| crystal | space group | theory | bulk modulus [GPa] |
|---|---|---|---|
| Ge₂S₃ | P3̄1m | DFT (r2SCAN) | 14 |